Computed values

HSE06+D3(BJ) gives 1T-HfS2 (P-3m1) a calculated minimum vertical band gap of 2.775 eV.
r²SCAN gives monoclinic WNb5 (C2/m) (on the lattice of WMo5) (remark: without LO-TO splitting) a highest phonon wavenumber at q = 0 (without LO–TO splitting) of 273 cm^-1.
PBEsol gives hexagonal Ti6BSb2 (P-62m) a calculated electronic band gap of 0.00 eV.
rVV10 gives CaAl2S4 (R-3m) (+4.5% shear strain between [1-100] and [0001]) an E_strain of 2.125 meV atom⁻¹ and a shearing stress of 0.691 GPa.
HSE06 gives NaZn2AlO4 (I-42m) a cell volume per atom of 11.9 Å3/atom.
LDA gives trigonal Na2ThSb2 (P-3m1) a cell volume per atom of 30.0 Å3/atom.
LC-ωPBE gives tetragonal LiCuAl2Se4 (I-4) a calculated minimum vertical band gap of 7.837 eV.
HSE06 predicts that cubic Eu2FeH6 (Fm-3m) (+1% biaxial strain in the (001) plane, other dimensions held) has a magnetization M of 1.56 Bohr magnetons per atom.